Computed values

| formula | symmetry | functional | theoretical least direct gap [eV] |
|---|---|---|---|
| Ba₂TeI₃ | P1̄, triclinic | HSE06 hybrid DFT | 2.63 |